Crystal; Symmetry; Method; Remark; Heat of formation [eV atom⁻¹]
magnesium germanium diarsenide; I-42d, tetragonal; DFT-LDA; -; -0.24
Na2H6GeO6; R-3, rhombohedral; RPA@r2SCAN; doubtful: it includes the strain energy of another functional's geometry; -1.41